First-principles data

Within vdW-DF-cx, AgIn8Bi2 [C2/m] ((100) in-plane biaxial strain of -1.2%) is found to have a density of states N(E) averaged over approximately EF ± 0.4 eV of 0.441 states/eV per atom. Within DFT-PBEsol, Ta2RhNi8 [C2/m] is found to have a density of states N(E) averaged over approximately EF ± 0.4 eV of 1.034 states/eV per atom.